First-principles data

According to GGA-PBEsol, zinc at the Σ5 (001) twist grain boundary in face-centered cubic copper (one solute atom per 0.64 nm²) (remark: only its sign in r2SCAN was checked against measurements) has a Rice-Wang change in the work of separation per solute atom (negative if embrittling) (solute at its most stable site on either fracture surface) of -0.16 eV.
At the RPBE level, P segregant at the Σ3 (112)[1-10] STGB in bcc Mo (one solute atom per 0.73 nm²) (remark: only its sign in r2SCAN was checked against measurements) shows a Rice-Wang change in the work of separation per solute atom (negative if embrittling) (solute at its most stable site on either fracture surface) of -2.00 eV.